Computed values

Calculations on a (101)-oriented surface of Au₂SiTe₄ (space group #121) (10.4 Å thin film) with r2SCAN+SOC yield a work function Φ of 5.07 eV. With DFT-PBEsol, we obtain for a (101)-oriented surface of B₂BaIr₂ (space group #139) (3.7 Å thin film) a work function Φ of 4.41 eV. With MS-PBEl, we obtain for the (110) surface of Mg3Ir2Ag (space group P4/mmm) (6.7 Å film) a work function Φ of 4.31 eV. Calculations on a (101)-oriented surface of CuGeSiTi (space group #129) (10.0 Å thin film) with BEEF-vdW yield a work function Φ of 5.13 eV. With optB88-vdW, we obtain for a (101̄0) thin film of NbP₃Ta₂ (approximately 10 Å in thickness, {11-20}-oriented in the parent hexagonal frame, tungsten in place of the outermost tantalum) a work function Φ of 4.65 eV. With DFT-PBEsol, we obtain for a (112̄0)-oriented surface of NiAs-type cobalt monoantimonide (3.8 Å thin film) a work function Φ of 4.64 eV. With N12, we obtain for the (11-20) surface of Zr2WVC4 (space group R3m) (7.9 Å film) a work function Φ of 3.24 eV. Calculations on a (001)-oriented surface of AgBa₂O₄ (space group #139) (12.9 Å thin film) with optB86b-vdW yield a work function Φ of 3.69 eV. Calculations on a (112̄0)-oriented surface of Cr₃N (space group #182) (4.6 Å thin film) with DFT-r2SCAN yield a work function Φ of 4.02 eV. With HISS, we obtain for a (100) film of PtZn3 (about 8 Å thick, with Ni for the outermost Pt) (remark: doubtful) a work function Φ of 4.39 eV. With DFT-HSE06, we obtain for a (010) thin film of SiY₃ (about 14 Å thick, with lanthanum in place of the outermost yttrium) (remark: doubtful: this k-mesh is coarse for a metal) a work function Φ of 2.55 eV. With DFT-HSE06, we obtain for the (001) surface of Ta6WC7 (space group C2/m) (13.9 Å film) a work function Φ of 3.89 eV.